crystal; space group; case; method; magnetic moment [μB/atom]
trigonal TiReS₃Se; P3m1; -2% biaxial strain in the (0001) plane; LDA; 0.00
hexagonal SrNi₂Al₉; P6/mmm; -; PBE; 0.00